DFT results

crystal	method	remark	result
rubidium azide (100) [I4/mcm] grown on bismuth selenide (0001) [R-3m]	r2SCAN+rVV10 with HSE06 band edges	-	valence offset (film less substrate) -0.40 eV
scandium oxysulfide (0001) [P63/mmc] grown on Na2PtO2 (011) [Immm]	r2SCAN+rVV10 with HSE06 band edges	-	valence offset (film less substrate) -0.81 eV; conduction offset (film less substrate) -0.75 eV
aluminum phosphide (110) [F-43m] grown on zinc germanium arsenide (110) [I-42d]	r2SCAN+rVV10 with dielectric-dependent hybrid r2SCAN band edges	not checked against measurements	valence offset (film less substrate) -1.41 eV; conduction offset (film less substrate) 0.16 eV
YCuO2 (10-10) [P63/mmc] grown on aluminum phosphide (110) [F-43m]	r2SCAN+rVV10 with HSE06 band edges	-	valence offset (film less substrate) -0.63 eV; conduction offset (film less substrate) 1.03 eV
nickel tungstate (120) [P2/c] grown on scandium borate (10-11) [R-3c]	r2SCAN+rVV10 with HSE06 band edges	-	valence offset (film less substrate) 0.73 eV; conduction offset (film less substrate) -1.70 eV
rubidium iodide (100) [Fm-3m] grown on Ga2AsP (100) [P-4m2] [zincblende (110)]	r2SCAN+rVV10 with HSE06 band edges	-	valence offset (film less substrate) -1.26 eV; conduction offset (film less substrate) 1.58 eV
barium germanate (001) [P212121] grown on magnesium germanium arsenide (001) [I-42d]	r2SCAN+rVV10 with HSE06 band edges	-	valence offset (film less substrate) -3.54 eV; conduction offset (film less substrate) 0.45 eV
silver indium telluride (001) [I-42d] grown on HgCdTe2 (001) [P-4m2] [zincblende (100)]	HSE06	not checked against measurements	valence offset (film less substrate) 0.19 eV; conduction offset (film less substrate) 0.54 eV
R-3m Ba3V2O8(01-12) on Pmc21 AlInN2(100) [wurtzite (11-20)]	r2SCAN+rVV10 with HSE06 band edges	-	valence offset (film less substrate) -2.28 eV; conduction offset (film less substrate) 0.55 eV
RbNdSe2 (10-14) [R-3m] grown on copper gallium telluride (110) [I-42d]	r2SCAN+rVV10 with HSE06 band edges	4f levels left out	valence offset (film less substrate) -0.97 eV; conduction offset (film less substrate) 0.34 eV
tin dioxide (110) [P42/mnm] grown on gallium nitride (10-10) [P63mc]	r2SCAN+rVV10 with HSE06 band edges	-	valence offset (film less substrate) -1.57 eV; conduction offset (film less substrate) -1.92 eV
tellurium (10-10) [P3121] grown on lithium orthotantalate (001) [C2/c]	r2SCAN+rVV10 with HSE06 band edges	-	valence offset (film less substrate) 2.70 eV; conduction offset (film less substrate) -3.04 eV
GST124 (0001) [R-3m] grown on calcium fluoride (111) [Fm-3m]	r2SCAN+rVV10 with HSE06 band edges	-	valence offset (film less substrate) 5.05 eV
AlInP2 (112) [P-4m2] [zincblende (110)] grown on AlInAs2 (112) [P-4m2] [zincblende (110)], fit 2	r2SCAN+rVV10 with dielectric-dependent hybrid r2SCAN band edges	not checked against measurements	valence offset (film less substrate) -0.55 eV; conduction offset (film less substrate) 0.23 eV
magnesium fluoride (100) [P42/mnm] grown on thallium(III) fluoride (010) [Pnma]	r2SCAN+rVV10 with HSE06 band edges	-	valence offset (film less substrate) -0.27 eV; conduction offset (film less substrate) 6.12 eV
P4/nbm BaAl2Te4(100) on I41/amd HfSiO4(101)	r2SCAN+rVV10 with HSE06 band edges	-	valence offset (film less substrate) 2.92 eV; conduction offset (film less substrate) -2.36 eV
PZT 50/50 (100) [I4mm] [perovskite (110)] grown on cesium lead fluoride (110) [Pm-3m]	r2SCAN+rVV10 with HSE06 band edges	-	valence offset (film less substrate) -0.38 eV
indium phosphate (001) [Cmcm] grown on potassium hexafluorosilicate (110) [Fm-3m]	r2SCAN+rVV10 with HSE06 band edges	-	valence offset (film less substrate) 3.24 eV; conduction offset (film less substrate) -2.43 eV
lead titanate (100) [P4mm] grown on zinc telluride (110) [F-43m]	r2SCAN+rVV10 with HSE06 band edges	-	valence offset (film less substrate) -1.09 eV; conduction offset (film less substrate) -0.27 eV
iridium triarsenide (100) [Im-3] grown on neodymium oxybromide (001) [P4/nmm]	r2SCAN+rVV10 with HSE06 band edges	4f levels left out	valence offset (film less substrate) 2.79 eV; conduction offset (film less substrate) -1.98 eV
Ga2AsP (001) [P-4m2] [zincblende (100)] grown on zinc germanium arsenide (100) [I-42d], fit 3	HSE06	not checked against measurements	valence offset (film less substrate) -0.28 eV; conduction offset (film less substrate) 0.44 eV
cadmium telluride (100) [F-43m] grown on lithium cobalt oxide (10-14) [R-3m]	r2SCAN+rVV10 with HSE06 band edges	-	valence offset (film less substrate) 1.89 eV; conduction offset (film less substrate) -1.07 eV
molybdenum diselenide (0001) [P63/mmc] grown on BaTiSi3O9 (0001) [P-6c2]	r2SCAN+rVV10 with HSE06 band edges	-	valence offset (film less substrate) 2.54 eV; conduction offset (film less substrate) -1.13 eV
phosphorus pentoxide (100) [Pnma] grown on ruthenium monosilicide (100) [P213]	r2SCAN+rVV10 with HSE06 band edges	-	valence offset (film less substrate) -6.52 eV; conduction offset (film less substrate) 0.39 eV